Computed values

According to DFT-PBEsol, CaMg6Lu intermetallic in P-6m2, #187 has a softest optical mode frequency at q = 0 (negative if unstable) of 60.71 cm⁻¹.
According to DFT-PBEsol, LaGa2 intermetallic in P6/mmm, #191 has a softest optical mode frequency at q = 0 (negative if unstable) of 49.82 cm⁻¹.
According to PET-MAD-S 1.6+D3(BJ) (machine-learned potential), C6H4F4Br2P2 in P-1, #2 has a softest optical mode frequency at q = 0 (negative if unstable) of 31.34 cm⁻¹.
According to EAM (force field), CoAu5 intermetallic in C2/m, #12 has a softest optical mode frequency at q = 0 (negative if unstable) of 54.77 cm⁻¹.
At the DFT-PBEsol level, MoFeIr2 intermetallic in Pmmm, #47 (remark: not the ground state) shows a softest optical mode frequency at q = 0 (negative if unstable) of 112.6 cm⁻¹.
According to DFT-PBEsol, M-niobia in I4/mmm, #139 (+2% [110] uniaxial strain, lateral dimensions fixed) has a softest optical mode frequency at q = 0 (negative if unstable) of -42.48 cm⁻¹.
According to DFT-PBEsol, Ti10Mn8FeCo intermetallic in I4/mmm, #139 has a softest optical mode frequency at q = 0 (negative if unstable) of 57.94 cm⁻¹.
At the DFT-r2SCAN level, neptunium in P4/nmm, #129 ((001) plane strained biaxially by +3%) shows a softest optical mode frequency at q = 0 (negative if unstable) of 62.85 cm⁻¹.
At the r2SCAN+rVV10 level, C12H20CoN2O12 in C2/m (at 2 GPa) shows a softest optical mode frequency at q = 0 (negative if unstable) of -786.2 cm⁻¹.
At the PET-OMat-S (machine-learned potential) level, CdHg3S3Te in R3m shows a softest optical mode frequency at q = 0 (negative if unstable) of 16.16 cm⁻¹.
According to PET-OMat-S (machine-learned potential), Ga5N2P3 in R3m, #160 has a softest optical mode frequency at q = 0 (negative if unstable) of 57.98 cm⁻¹.
At the PET-OMat-S (machine-learned potential) level, WMo5Al2 intermetallic in P-4m2, #115 shows a softest optical mode frequency at q = 0 (negative if unstable) of 130.4 cm⁻¹.